Simulation summary

monoclinic HfO2 [P21/c], Ba on Hf's site next to La on Hf's site | PBE0 (remark: the host may rearrange around Ba_Hf–La_Hf(0); the host may rearrange around Ba_Hf(0)) | binding energy Eb (positive if bound) for Ba(Hf)⁰ + La(Hf)⁰ -> (Ba(Hf)–La(Hf))⁰ 0.38 eV
4H-SiC, Sc substitutional on Si next to antisite C on the Si sublattice (Sc(Si)–C(Si)) | HSE06 hybrid DFT | binding energy Eb (positive if bound) for EF at the VBM 0.95 eV | binding energy Eb (positive if bound) for EF at midgap 0.08 eV | binding energy Eb (positive if bound) for EF at the CBM 0.08 eV | binding energy Eb (positive if bound) for neutral defects 0.73 eV